Computed values

At the r2SCAN+rVV10 level, Bi$_{2}$Sc$_{2}$HfSnO$_{12}$ in Cmm2, orthorhombic shows a theoretical density of 7.28 g/cm^3, an E$_{hull}$ (compound itself excluded from the hull) of 36 meV per atom and a cohesive energy of 5.61 eV atom⁻¹.
At the r²SCAN level, ScPd$_{2}$Sb in Fm$\bar{3}$m, cubic shows a theoretical density of 8.90 g/cm^3, an E$_{hull}$ (compound itself excluded from the hull) of 105 meV per atom, a cohesive energy of 4.54 eV atom⁻¹ and a DOS at E$_{F}$ of 0.32 per eV per atom.
At the r²SCAN level, KMnS$_{2}$ in I$\bar{4}$2d, tetragonal shows a total magnetic moment per atom of 0.00 μB per atom.
According to G0W0@r2SCAN (with r2SCAN's spin-orbit coupling added), MgCdZnAs$_{2}$ in P4$_{2}$/nmc, tetragonal has a theoretical G0W0+SOC direct band gap of 0.69 eV and a theoretical offset of the smallest direct gap above the band gap in G0W0 with SOC of 0.00 eV.
According to RPBE, a Ba$_{5}$Ga$_{2}$(211) slab in Ibam, orthorhombic (remark: on (211), next to Ba and Ga) has a dissociative adsorption barrier of gas-phase N$_{2}$ (RPBE) of 0.13 eV, a RPBE energy barrier for N$_{2}$ dissociation from the molecularly adsorbed state of 1.02 eV and a RPBE dissociative adsorption energy of N$_{2}$ (adjacent fragments) of -1.69 eV.
According to HSE06, Ag$_{12}$Ti$_{5}$SnS$_{18}$ in C222$_{1}$, orthorhombic has a theoretical band gap including spin-orbit coupling of 1.07 eV.
At the r²SCAN level, a Ba$_{8}$Bi$_{2}$O$_{11}$(001) slab in P$\bar{1}$, triclinic shows an adsorption energy of intact H$_{2}$ (r²SCAN) of -0.07 eV.
At the r²SCAN level, Na$_{3}$Cu$_{4}$O$_{8}$ in P$\bar{1}$, triclinic shows a total magnetic moment per atom of 0.07 μB per atom.
At the r²SCAN level, the (100) surface of Pb3O4 in Pbam shows a surface formation energy of 0.32 J m⁻².
At the r²SCAN level, Li$_{4}$Sr$_{2}$YAlSiN$_{6}$ in Cm, monoclinic shows an atomic volume of 12.8 A^3/atom.
According to r²SCAN, TaVC2 in I41/amd has an enthalpy of formation of -0.58 eV atom⁻¹.
At the r²SCAN level, Zr$_{6}$Tc$_{3}$Ni$_{13}$Si$_{7}$ in R3m, rhombohedral shows a net transport spin polarization along the majority-spin direction of 0.00 %, a min. plasma freq. over all directions of 1.29 eV, a largest principal value of the plasma frequency tensor of 1.68 eV, a resistivity–MFP product of 33.9 10⁻¹⁶ Ω m², a resistivity times electron mean free path along the axis where the product is smallest of 26.3 10⁻¹⁶ Ω m² and a ρ × λ (worst-case axis) of 39.6 10⁻¹⁶ Ω m².
According to HSE06, MgHfF$_{6}$ in Fm$\bar{3}$m, cubic has a theoretical smallest valence-to-conduction band separation at the same k-point of 9.73 eV.
At the HSE06 level, Sr$_{2}$SbAs$_{3}$O$_{12}$ in P6$_{3}$/mcm, hexagonal shows an atomic volume of 12.9 A^3/atom.
According to HSE06, Na$_{2}$Si$_{2}$O$_{5}$ in I$\bar{4}$c2, tetragonal has a theoretical VBM–CBM gap of 5.46 eV.
According to r²SCAN, In$_{2}$GaAs$_{3}$ in P3m1, trigonal has an atomic volume of 26.6 A^3/atom.
At the RPBE level, a Ti$_{2}$AlSi$_{3}$(001) slab in Amm2, orthorhombic (slab: large) shows a RPBE adsorption energy of H of 0.35 eV.
According to HSE06, LaBiAl$_{2}$O$_{6}$ in R3, rhombohedral has a theoretical smallest valence-to-conduction band separation at the same k-point of 4.82 eV, a theoretical density of 7.59 g/cm^3 and an E$_{hull}$ (compound itself excluded from the hull) of 45 meV per atom.
At the r²SCAN level, Ca2ScO3 in I4/mmm shows an atomic volume of 12.7 A^3/atom.
At the r²SCAN level, a Ca$_{3}$YbS$_{4}$(010) slab in Pmmm, orthorhombic shows a surface formation energy of 0.54 J m⁻².
At the PBEsol level, the (10-1) surface of Nd5NSe4 in C2/m shows a work function φ of 2.69 eV.
According to r²SCAN, GdTi4C2O4 in Cmcm has an enthalpy of formation of -2.43 eV atom⁻¹.
At the r²SCAN level, PdSiTe in P2$_{1}$3, cubic shows a total magnetic moment per atom of 0.00 μB per atom.
According to r2SCAN+rVV10, Ba$_{4}$GeTe$_{2}$ in Pbam, orthorhombic has a K$_{0}$ of 25 GPa.
According to the study of a defect (r2SCAN+rVV10, along one configuration coordinate), Te-site Sb in CdZn$_{2}$BeTe$_{4}$ in I$\bar{4}$2m, tetragonal has a room-temperature linewidth of the acceptor emission band of 0.25 eV and a defect electron-phonon coupling strength (Huang-Rhys S) of 8.8.
According to r²SCAN, a BaPd$_{5}$(10$\bar{1}$0) slab in P6/mmm, hexagonal has a work function φ of 2.80 eV.
According to HSE06, CaBeSi$_{2}$S$_{6}$ in I4/mcm, tetragonal has a theoretical smallest valence-to-conduction band separation at the same k-point of 3.95 eV.
At the r2SCAN+rVV10 level, a CdSb$_{2}$(211) slab in I4$_{1}$22, tetragonal shows a surface formation energy of 0.49 J m⁻².
At the r2SCAN+rVV10 level, Li$_{2}$Mg$_{5}$In$_{2}$O$_{9}$ in Cm, monoclinic shows an atomic volume of 9.8 A^3/atom.
According to r²SCAN, Mg$_{3}$Ga$_{4}$O$_{9}$ in C2/m, monoclinic has a theoretical VBM–CBM gap of 2.87 eV.
At the r²SCAN level, Hf$_{4}$Zr$_{16}$O$_{37}$S in P1, triclinic shows a theoretical density of 6.46 g/cm^3, an E$_{hull}$ (compound itself excluded from the hull) of 93 meV per atom and a cohesive energy of 7.44 eV atom⁻¹.
At the HSE06 level, B$_{17}$N$_{15}$ in R3m, rhombohedral shows a total magnetic moment per atom of 0.00 μB per atom.